Calculated properties

gas-phase ligand-exchange reaction MoO$_{2}$Cl$_{2}$ + AlH(CH$_{3}$)$_{2}$ → MoH(O)$_{2}$Cl + Al(CH$_{3}$)$_{2}$Cl by ωB97X-D3(BJ) → ΔS‡ (298 K, 1 bar, singlet path, vs. separated reactants) -172.4 J/(mol K), ΔZPVE from the separated reactants to the singlet TS 8.2 kJ mol⁻¹
Sc substituting for Al at the coincidence interface of Al3Sc(111) with two sheets of graphene, one antisite atom per 0.87 nm², matched at 3:16 surface cells, rotated by 30°, graphene strained by 1.8% and 1.8% by r2SCAN+rVV10 (remark: not checked against measurements; an idealized interface, with no sites tried inside the graphene) → antisite free-surface segregation energy, Al$_{3}$Sc fracture surface vs bulk Al$_{3}$Sc substitutional site (negative if favourable) -0.63 eV